{"compound": "Ca2 Sb2 Zn1", "space_group": "C2/m, no. 12", "system": "(010) in-plane biaxial strain of +2%, no out-of-plane cell relaxation", "method": "r²SCAN", "mean distance to the nearest neighbour [Å]": 2.895, "shortest distance from Zn to its first shell of neighbours [Å]": 2.689, "longest distance from Zn to its first shell of neighbours [Å]": 3.147}
{"compound": "Fe2 Ru1 Ti1", "space_group": "P4/mmm, no. 123", "system": "constrained to the VRuFe₂ lattice", "method": "PBEsol", "mean distance to the nearest neighbour [Å]": 2.528, "mean distance from the Ti site to its 12 nearest neighbours [Å]": 2.547}
{"compound": "MnRh3Ga2", "space_group": "P-3m1", "system": "spins up-down-up-down", "method": "PBEsol", "mean distance to the nearest neighbour [Å]": 2.566}
{"compound": "Ir7 Ni1", "space_group": "I4/mmm, no. 139", "system": "constrained to the NiCu₇ lattice", "method": "r²SCAN", "mean distance to the nearest neighbour [Å]": 2.497, "mean distance from the Ir site to its 12 nearest neighbours [Å]": 2.520}
{"compound": "Al1 Ni6 Zr1", "space_group": "P4/mmm, no. 123", "system": "constrained to the ZrCoNi₆ lattice", "method": "r²SCAN", "mean distance to the nearest neighbour [Å]": 2.503, "mean distance from the Al site to its 12 nearest neighbours [Å]": 2.522}
{"compound": "PdAu5", "space_group": "C2/m", "system": "on the lattice of NiAu5", "method": "r²SCAN", "mean distance to the nearest neighbour [Å]": 2.789, "mean distance from the Pd site to its 12 nearest neighbours [Å]": 2.845}
{"compound": "Mg1 Pb1 Se4 Zn2", "space_group": "I4̄2m, no. 121", "system": "constrained to the MgCdZn₂Se₄ lattice", "method": "PBEsol", "mean distance to the nearest neighbour [Å]": 2.473, "mean distance from the Pb site to its 4 nearest neighbours [Å]": 2.831}
{"compound": "Hf1 S3 Se1 Ti1", "space_group": "Cm, no. 8", "system": "+3.6% shear deformation between [001] and [010]", "method": "HSE06+D3", "mean distance to the nearest neighbour [Å]": 2.456, "shortest distance from Ti to its first shell of neighbours [Å]": 2.425, "longest distance from Ti to its first shell of neighbours [Å]": 2.595}
{"compound": "Bi1 Ge2 Sc1 Te5", "space_group": "P3m1, no. 156", "system": "(0001) in-plane biaxial strain of -3%, no out-of-plane cell relaxation", "method": "r2SCAN+rVV10", "mean distance to the nearest neighbour [Å]": 2.896, "shortest distance from Bi to its first shell of neighbours [Å]": 2.978, "longest distance from Bi to its first shell of neighbours [Å]": 3.297}
{"compound": "Np", "space_group": "P4/nmm, no. 129", "system": "(001) in-plane biaxial strain of +3%, no out-of-plane cell relaxation", "method": "r²SCAN", "mean distance to the nearest neighbour [Å]": 2.571, "shortest distance from Np to its first shell of neighbours [Å]": 2.571, "longest distance from Np to its first shell of neighbours [Å]": 2.571}
{"compound": "Co1 Fe2 Ni1", "space_group": "P4/mmm, no. 123", "system": "constrained to the Fe₂NiPt lattice", "method": "PBEsol", "mean distance to the nearest neighbour [Å]": 2.569, "mean distance from the Co site to its 12 nearest neighbours [Å]": 2.580}
{"compound": "Ba1 Ge2 Ni1", "space_group": "Cmcm, no. 63", "system": "constrained to the BaNiSn₂ lattice", "method": "PBEsol", "mean distance to the nearest neighbour [Å]": 2.807, "mean distance from the Ge site to its first shell of neighbours [Å]": 2.614}